{"formula": "α-Al₂O₃(0001) slab with a fluorinated surface holding 15.3 F per nm²", "case": "ligand transfer F* + AlH(CH3)2 → H* + AlF(CH3)2, which hands H to a top Al atom (originally bonded to 3 O and 3 F), 1.37 nm² surface cell", "xc": "rev-vdW-DF2//r2SCAN+rVV10", "remark": "not checked against measurements", "ΔE_ads before reaction (negative if bound) [eV]": -0.32, "overall reaction energy, separated reactants to separated products [eV]": 0.10, "reaction energy from the separated reactants to the adsorbed products, before desorption [eV]": -0.21, "energy change on desorption of the gaseous product [eV]": 0.31}
{"formula": "hexagonal La₂O₃(0001) hydroxylated to 10.0 OH/nm²", "case": "reaction O-H* + Zr(NEtMe)4 → O-Zr(NEtMe)3* + HNEtMe (first ligand exchange), 1.20 nm² surface cell", "xc": "r2SCAN+rVV10", "remark": "not checked against measurements", "adsorption energy of the reactant before it reacts (negative values mean binding) [eV]": -1.98, "reaction energy ΔE, separated reactants → separated products [eV]": -2.33, "reaction energy at the most stable site found, from separated reactants to separated products [eV]": -2.48, "reaction energy from separated reactants to adsorbed products, before desorption [eV]": -2.20}
{"formula": "hydroxylated m-HfO₂(-111) (2.3 terminal OH nm⁻², 2.3 bridging OH nm⁻²)", "case": "reaction O-H* + SiMe3(NHSiMe3) → O-SiMe3* + SiMe3(NH2) (first ligand exchange), 1.31 nm² surface cell", "xc": "RPBE//r2SCAN+rVV10", "remark": "not checked against measurements; a more strongly bound state lies off this path", "adsorption energy of the reactant before it reacts (negative values mean binding) [eV]": 1.08}
{"formula": "a-SiO₂ with 4.1 F/nm²", "case": "etch step (*O)SiF3 + H(g) → *O• + SiHF3(g) (H• breaking the last Si-O back bond, from the Si side; once the site has reacted with 2 HF), initial Si site coordination: 3 F at 1.56/1.57/1.57 Å + 1 O at 1.60 Å, A_cell = 1.45 nm²", "xc": "rev-vdW-DF2//r2SCAN+rVV10", "remark": "not checked against measurements; one patch of a glass that a learned potential made; one site of one small amorphous model; the surface is metastable, as it has a lower form", "ΔE_ads before reaction (negative if bound) [eV]": -0.08}
{"formula": "GaP(110) (clean surface)", "case": "reaction GaCl3(g) → GaCl2* + Cl* (dissociative adsorption; GaCl2 goes to the P atom and Cl to the Ga atom) at two bonded surface atoms (bare Ga and bare P), 1.25 nm² supercell", "xc": "r2SCAN+rVV10", "remark": "not checked against measurements", "ΔE_ads of the pre-reaction complex (negative when bound) [eV]": -2.49, "ΔE_rxn (separated reactants → product) [eV]": -1.86}
{"formula": "Si(100)-(2×1), with one Cl on each dimer atom", "case": "etch step (*Si)2(*SiCl)SnCl + Cl(g) → Sn-Cl-Si, with the radical bridging the two atoms whose bond has parted (Cl• breaking the Sn-Si back bond, from the Sn side; Sn in place of the reacting Si atom), 1.18 nm² cell", "xc": "rev-vdW-DF2//r2SCAN+rVV10", "remark": "not checked against measurements; without the halogen atom's spin-orbit coupling", "ΔE_ads before reaction (negative if bound) [eV]": -0.48}
{"formula": "Si0.5Ge0.5(100)-(2×1), with one Cl on each dimer atom", "case": "etch step (*Ge)(*Si)(*SiCl)GeCl + Cl(g) → (*Ge)(*SiCl)GeCl2 + *Si• (Cl• breaking the Ge-Si back bond, from the Ge side), at a site where one Ge atom starts bonded to Cl at 2.16, Si at 2.41, Si at 2.47, Ge at 2.44 Å, 1.22 nm² cell", "xc": "rev-vdW-DF2//r2SCAN+rVV10", "remark": "not checked against measurements; one random arrangement of the alloy; without the halogen atom's spin-orbit coupling", "ΔE_ads before reaction (negative if bound) [eV]": -0.42}
{"formula": "OH-covered bixbyite In₂O₃(111), bridging OH site density 3.4 per nm²", "case": "reaction O-H* + InMe2Cl → O-InMeCl* + CH4 (first ligand exchange), 1.78 nm² surface cell", "xc": "r2SCAN+rVV10", "remark": "not checked against measurements", "adsorption energy of the reactant before it reacts (negative values mean binding) [eV]": -2.19, "reaction energy ΔE, separated reactants → separated products [eV]": -2.19, "reaction energy from separated reactants to adsorbed products, before desorption [eV]": -2.31, "ΔE_des of the gaseous product [eV]": 0.12}